Computed values

N12 predicts that an Al dopant on a Zn site (site 2 of 3) in orthorhombic Ca₂Pt₃PdZn₄ (C222) (site fraction 1/12) has an electronic density of states near the Fermi level (within about 0.4 eV) of 0.312 states/eV per atom.
mBEEF gives Sn5Se6 (C2/m) an electronic density of states near the Fermi level (within about 0.4 eV) of 0.388 states/eV per atom.
HSE03 gives a La dopant on an Y site in tetragonal Y₂Zn₂In (P4/mbm) (site fraction 1/12) an electronic density of states near the Fermi level (within about 0.4 eV) of 0.631 states/eV per atom.
PBEsol gives a Sc dopant on a Zr site in tetragonal Zr₂IrCo (P4/mmm) (site fraction 1/16) (remark: not the ground state) an electronic density of states near the Fermi level (within about 0.4 eV) of 0.882 states/eV per atom, a spin polarization near the Fermi level of -0.76 %, a net spin magnetisation per cell of 9.65 μ_B and a highest spin moment of any atom of 1.192 μ_B.